(101) surface of α-cristobalite SiO2 with a single-silanol density of 4.9 nm⁻², surface O atom (bonded to Si, and to Al of the adsorbate; 0.4 Å below the adsorbate-free surface's top heavy atom) beside the adsorbed product of the step O-AlCl2* + H2O → O-AlCl(OH)* + HCl (earlier: AlCl3 monomer binds at O-H and loses Cl as HCl), coverage 0.61 per nm² / HSE06 ΔSCF on r²SCAN+rVV10 geometries (remark: its lab check passed, but had no case like this; the product may have lower forms) / O 1s BE (vs. E_vac of the adsorbate-free surface, one-point calibration to experiment): 537.05 eV / binding energy offset of the oxygen 1s photoemission peak from the substrate's own peak: -0.90 eV